Q: What does a hydrogen-like model (on r²SCAN+rVV10's band mass) give for an interstitial Ag atom in Bi2 O1 S2 [P4/nmm] (remark: a hydrogen-like estimate)?
A: The defect's donor level, below the conduction-band bottom is 0.00 eV and the defect's deepest level, from the nearer band edge is 0.00 eV.

Q: What does r²SCAN, against HSE06's band edges give for interstitial S in BeSnP2 [I-42d]?
A: The defect's donor level, below the conduction-band bottom is 1.44 eV and the defect's deepest level, from the nearer band edge is 0.20 eV.

Task: estimate the r²SCAN, against HSE06's band edges result for an interstitial C atom in B-type Dy2O3 (remark: 4f levels left out).
Answer: defect's donor level, below the conduction-band bottom 2.24 eV and defect's deepest level, from the nearer band edge 2.64 eV

Q: What does r²SCAN, against HSE06's band edges give for Zn on Al's site in YAl3N4 [Cm]?
A: The defect's donor level, below the conduction-band bottom is 3.36 eV, the defect's acceptor level, above the valence-band top is 0.98 eV and the defect's deepest level, from the nearer band edge is 0.98 eV.